When a MgO/ZnO superlattice (rock salt, (111) orientation) (2 and 1 cation planes in turn, stress-free, space group P-3m1, pseudocubic axes a ≤ b ≤ c) is calculated with PBEsol on r2SCAN+rVV10 geometries (remark: not checked against measurements), the ⟨Z*_aa⟩ of O is -2.09 e, the mean Born charge of oxygen in the b direction is -2.09 e and the average Born effective charge of O along the c axis is -2.09 e.

We ran PBEsol on r2SCAN+rVV10 geometries on TiO2:Zn,F (rutile, 1 Zn_Ti + 2 F_O in 16 f.u.) (lowest arrangement found, stress-free, space group C2/m, the ideal rutile cell's axes a ≤ b) (remark: not checked against measurements) and found that its ⟨Z*_aa⟩ of O is -2.95 e, its mean Born charge of oxygen in the b direction is -2.95 e, its average Born effective charge of O along the c axis is -3.68 e, its ⟨Z*_aa⟩ of F is -1.77 e, its mean Born charge of fluorine in the b direction is -1.77 e and its average Born effective charge of F along the c axis is -1.67 e.